Simulation summary

| Crystal | Space group | Functional | Result |
|---|---|---|---|
| Mo$_2$IrB$_2$ | Immm, #71 | DFT (r2SCAN) | states at the Fermi level 0.45 per eV per atom |
| La$_4$Pd$_3$Sb$_8$ | P-4m2, #115 | r2SCAN+rVV10 | mean Bader charge (La) 1.53 e; mean Bader charge (Pd) -0.66 e; mean Bader charge (Sb) -0.52 e |